Computed values

interface of AlP with GaP (substrate: Al₀.₃₇₅Ga₀.₆₂₅P(001)) by HSE06+SOC → CBO (GaP − AlP) 0.580 eV, VBO (AlP − GaP) -0.612 eV, calculated band gap E_g of AlP 2.222 eV, calculated band gap E_g of GaP 2.190 eV; vs lab value: the interface of AlP with GaP (zincblende): valence band offset 0.55 eV (GaP's edge is the higher)
Y₆WO₁₂ (112̄0) (R3̄) on a PdSe₂ (001) (Pbca) substrate by r2SCAN+rVV10 → work of separation W_sep 0.54 J/m², minimum interfacial distance 2.94 angstrom, interface dipole barrier -0.66 eV
P-1 HfZrO4(101) [baddeleyite (-101)] on P21/c HfO2(10-1) by r2SCAN+rVV10 → work of separation W_sep 3.73 J/m², minimum interfacial distance 2.04 angstrom, interface dipole barrier 0.02 eV
R-3m CdCN2(01-12) on P4/nmm WO3(001) by r2SCAN+rVV10 with HSE06 band edges → VBO (CdCN₂ − WO₃) 1.77 eV, CBO (CdCN₂ − WO₃) 3.70 eV
Lu₅Si₃ on top of Si (001), with Se segregated at the interface by r2SCAN → specific interfacial energy 0.56 J/m²
4H-SiC with an a-Nb₀.₈Sn₀.₂O₁.₇₅N₀.₄₄ overlayer by dielectric-dependent PBE0 (remark: a learned potential made the glass) → calculated forbidden gap width of the dielectric 3.781 eV
CuAl (001) (C2/m) on a CsH (100) (Fm3̄m) substrate by r2SCAN+rVV10 → minimum interfacial distance 1.62 angstrom, interface dipole barrier 3.20 eV
amorphous Nd2O3 on GaN by r2SCAN with hybrid band edges (remark: a learned potential made the glass; this method failed a lab check: barrier for electrons; 4f levels left out) → conduction band offset (CBO, Nd₂O₃ relative to GaN) 1.669 eV
R-3m Bi(01-12) on C2/m CuNbO3(110) by r2SCAN+rVV10 (remark: this method failed a lab check: work of separation) → work of separation W_sep 0.49 J/m²
film of Pt₃Nb on a-SiO₂ by r2SCAN with HSE06 band edges (remark: a learned potential made the glass; doubtful) → p-type barrier height 4.505 eV
interface of AlGaSb (Al fraction 0.125) with Al₀.₉₃₇₅Ga₀.₀₆₂₅As₀.₂₅Sb₀.₇₅ (substrate: InAs(001)) by HSE06+SOC → CBO (Al₀.₉₃₇₅Ga₀.₀₆₂₅As₀.₂₅Sb₀.₇₅ − Al₀.₁₂₅Ga₀.₈₇₅Sb) 0.183 eV, VBO (Al₀.₁₂₅Ga₀.₈₇₅Sb − Al₀.₉₃₇₅Ga₀.₀₆₂₅As₀.₂₅Sb₀.₇₅) 0.488 eV, calculated band gap E_g of Al₀.₁₂₅Ga₀.₈₇₅Sb 0.733 eV, calculated band gap E_g of Al₀.₉₃₇₅Ga₀.₀₆₂₅As₀.₂₅Sb₀.₇₅ 1.404 eV
Nb₃B₄ (001) (Immm) on a NaErS₂ (0001) (R3̄m) substrate by r2SCAN+rVV10 (remark: this method failed a lab check: work of separation) → work of separation W_sep 0.75 J/m²
film of crystalline TaTi on a-Al₂O₃, interfacial oxygen 7 nm⁻² by r2SCAN (remark: a learned potential made the glass; this method failed its lab check) → effective work function (EWF) 3.724 eV
I4/mmm Hf3Te2(001) on F-43m ZnSe(100) by r2SCAN+rVV10 with HSE06 band edges (remark: this method failed a lab check: a barrier's change between two metals on one substrate) → n-type barrier height 1.29 eV, p-type barrier height 1.05 eV
interface of ZnCdSe (Zn fraction 0.8125) with HgMgS (Hg fraction 0.0625) (substrate: GaAs(001)) by HSE06+SOC → CBO (Hg₀.₀₆₂₅Mg₀.₉₃₇₅S − Zn₀.₈₁₂₅Cd₀.₁₈₇₅Se) 0.362 eV, VBO (Zn₀.₈₁₂₅Cd₀.₁₈₇₅Se − Hg₀.₀₆₂₅Mg₀.₉₃₇₅S) 1.381 eV, calculated band gap E_g of Zn₀.₈₁₂₅Cd₀.₁₈₇₅Se 2.067 eV, calculated band gap E_g of Hg₀.₀₆₂₅Mg₀.₉₃₇₅S 3.809 eV
FeSi (110) (P2₁3) on a Li₃NbO₄ (110) (I4̄3m) substrate by r2SCAN+rVV10 → work of separation W_sep 1.30 J/m², minimum interfacial distance 1.74 angstrom, interface dipole barrier 2.08 eV
Co₂AlSi₂ (0001) (P3̄m1) contact to KBiS₂ (112̄0) (R3̄m) by r2SCAN+rVV10 with HSE06 band edges (remark: this method failed a lab check: a barrier's change between two metals on one substrate) → p-type barrier height 1.38 eV
amorphous Al0.5Si0.5O1.5N0.17 on GaN by dielectric-dependent PBE0 (remark: a learned potential made the glass) → calculated forbidden gap width of the dielectric 7.489 eV
Si→As substitution at the TiN(111)/Si(111) junction interface, areal density 1.95 × 10¹⁴ cm⁻² by r2SCAN (remark: a lone dopant may differ; an idealized interface; this method failed its lab check) → ΔSBH for electrons (doped − undoped) 0.32 eV
Pd₇Se₂ (001) (P2₁/c) contact to InVO₄ (011) (Cmcm) by r2SCAN+rVV10 with HSE06 band edges (remark: this method failed a lab check: a barrier's change between two metals on one substrate) → n-type barrier height 1.40 eV, p-type barrier height 3.25 eV
PrMg₂ (110) (Fd3̄m) on an As₂Se₃ (010) (P2₁/c) substrate by r2SCAN+rVV10 → minimum interfacial distance 2.50 angstrom, interface dipole barrier -1.41 eV
AlP (110) (F4̄3m) on a Bi₂Te₃ (0001) (R3̄m) substrate by r2SCAN+rVV10 → work of separation W_sep 0.29 J/m², minimum interfacial distance 2.98 angstrom, interface dipole barrier 0.58 eV
SnSb₂Te₄/SnSe₂ heterobilayer by r2SCAN+rVV10 with HSE06 band edges (remark: unreliable, as it has next to no gap; this method failed a lab check: barrier for holes) → VBO (SnSe₂ − SnSb₂Te₄) -1.327 eV
4H-SiC with an a-Hf₀.₈Ba₀.₂O₁.₈ overlayer by dielectric-dependent PBE0 (remark: a learned potential made the glass) → calculated forbidden gap width of the dielectric 6.157 eV